SevenNet-0 (machine-learned potential) run on Ba4YAsO8 (space group No. 65) finished: heat of formation = -2.61 eV per atom
MS1 run on Fe2Co3Ge (space group No. 164) (remark: doubtful: it includes the strain energy of another functional's geometry) finished: heat of formation = -0.34 eV per atom
optB86b-vdW run on WTiCrC3 (space group P-6m2), P-6m2 order with 14% unlike pairs (remark: doubtful: it includes the strain energy of another functional's geometry) finished: heat of formation = -0.15 eV per atom
GGA-PBEsol run on Ta2TiO6 (space group No. 8) finished: heat of formation = -2.88 eV per atom
GGA-PBEsol run on Co3Rh3Pt2 (space group Pmm2) finished: heat of formation = 0.01 eV per atom
r²SCAN run on Pb2Te2Se (space group No. 63) (remark: doubtful: it relaxed to a cell whose proportions differ from the given one's by over 8%) finished: heat of formation = -0.34 eV per atom
r²SCAN run on Mg2GdPd (space group I4/mmm) finished: heat of formation = -0.25 eV per atom
HSE run on PbZn4S4Te (space group Imm2) finished: heat of formation = -0.70 eV per atom
r²SCAN run on Ba3Hf2Se7 (space group I4/mmm) finished: heat of formation = -1.98 eV per atom
PET-OMat-S (machine-learned potential) run on LaNiSb (space group No. 194) finished: heat of formation = -0.87 eV per atom
r²SCAN run on BeHgGe2As4 (space group I-42m) finished: heat of formation = -0.08 eV per atom
GAM run on Pb4CdSe2Te3 (space group No. 160) finished: heat of formation = -0.34 eV per atom